Simulation summary

With SevenNet-0 (machine-learned potential), we obtain for pyrochlore Bi2Sn2O7 (Fd-3m) (at 3 GPa) a cell volume per atom of 13.8 Å3/atom.
Calculations on Ag2FeAlF7 (Imma) with r2SCAN yield a magnetization M of 0.00 Bohr magnetons per atom.
With PBE, we obtain for LaGaBi2O6 (R3) a formation enthalpy of -1.81 eV per atom.
With PBEsol, we obtain for Cu3Ni3In2Sb2 (Pmm2) (same cell size and shape as Pd3Ni3In2Sb2) an average nearest-neighbor distance ⟨dNN⟩ of 2.547 Å and a Cu-site bond length averaged over the 11 nearest neighbours of 2.783 Å.
Calculations on WS2 (P63/mmc) (-1% biaxial strain in the (0001) plane) with PBE0 yield a theoretical electronic band gap of 2.12 eV. As measured, unstrained WS2 (P63/mmc) has a band gap of 1.4 eV (bulk, indirect).
Calculations on ordered Sn0.25Si0.75O2 (Cmmm) (Cmmm ordering) with mBJ yield a theoretical electronic band gap of 4.86 eV.
With PET-OMAD-S+D3(BJ) (machine-learned potential), we obtain for zirconium tetraiodide (ZrI4) (P2/c) (under uniaxial strain of -2.4% in the [100] direction) a cell volume per atom of 35.0 Å3/atom.
Calculations on Tl2Sn2H5Br (P4/mmm) (at 1 GPa) with r2SCAN yield a cell volume per atom of 19.7 Å3/atom.
With PBEsol, we obtain for Na2Be2AsSb (P-6m2) a unit cell dimension a of 3.991 Å, a unit-cell parameter c of 9.017 Å, a mass density of 3.480 g cm⁻³ and an average nearest-neighbor distance ⟨dNN⟩ of 2.591 Å.
Calculations on InGa3Se4 (P3m1) with SevenNet-l3i5+D3(BJ) (machine-learned potential) (remark: without LO-TO splitting) yield a highest-frequency Γ mode without LO–TO splitting of 275 cm^-1.
Calculations on HfSnO4 (P4/mmm) with HSE06@PBE yield a theoretical electronic band gap of 2.39 eV.
Calculations on Ga6PAs3Sb2 (P3m1) with r2SCAN yield a theoretical electronic band gap of 0.00 eV.
With r2SCAN, we obtain for MgSn5O6 (Cm) (under uniaxial strain of +2.4% in the [010] direction) (remark: doubtful) an electron band mass of 0.39 m₀.
Calculations on CoCu (R-3m) with PBEsol yield a N(E) within ~0.2 eV of EF of 0.981 states/eV per atom, an average electron speed at the Fermi level of 3.419 10⁵ m/s, a spin polarisation near the Fermi level of -64.80 %, a maximum site-projected spin moment of 1.541 μB and a total energy with respect to the Cm structure of 5.62 meV per atom.
With PET-OMat-S (machine-learned potential), we obtain for GaBP2 (P3m1) a cell volume per atom of 16.0 Å3/atom.
With PET-OMAD-S (machine-learned potential), we obtain for Ge11Si (Cm) an elastic-constant Debye temperature TD of 329.9 K.
Calculations on ordered Zr0.2Ti0.8N (R-3m) (uniaxial strain ∥ [0001]: +2%, transverse dimensions constant) with PET-OMat-S (machine-learned potential) yield an energy relative to the unstrained structure of 5.428 meV per atom and a uniaxial stress σ (positive in tension) of 8.501 GPa.
Calculations on GeSi2N4 (P2_1/m) (under biaxial strain of -1% in the (001) plane) with PET-OMat-S (machine-learned potential) yield an energy relative to the unstrained structure of 2.864 meV per atom and an average in-plane stress (tensile positive) of -4.121 GPa.
With MACE-MPA-0 (machine-learned potential), we obtain for Na2WO4 (Fd-3m) (+1.6% biaxial strain in the (001) plane) an energy relative to the unstrained structure of 2.044 meV per atom and an average in-plane stress (tensile positive) of 1.349 GPa.
Calculations on strontium hafnate (SrHfO3) (Imma) with PBEsol yield a static k value of 32.2. In experiments on SrHfO3 (Pnma), the static permittivity is 31 (ceramic, at 1 MHz).
With MACE-MPA-0 (machine-learned potential), we obtain for KYSn2O6 (P4/mmm) a bulk modulus K of 153 GPa.
Calculations on KLaNb2O6 (P4/mmm) with PBE yield a N(E) within ~0.2 eV of EF of 0.297 states/eV per atom, a shear modulus (VRH average) of 83.93 GPa, an E_VRH of 217.5 GPa, an elastic modulus C11 of 333.6 GPa, an elastic modulus C12 of 86.04 GPa and an elastic modulus C13 of 96.38 GPa.
With AM05, we obtain for ordered AlP0.75As0.25 (P-4m2) an elastic-constant Debye temperature TD of 486.6 K.
With PBEsol, we obtain for an ultrathin sheet of FeGaO2Br2 (remark: doubtful) a CBM depth below vacuum of 5.86 eV.